Simulation summary

r2SCAN+rVV10 gives a two-dimensional (2D) nanosheet of MnBi<sub>2</sub>Te<sub>4</sub> (bilayer, 0° twist, Te atop Bi) a largest single-site spin moment (m<sub>max</sub>) of 4.332 Bohr magnetons.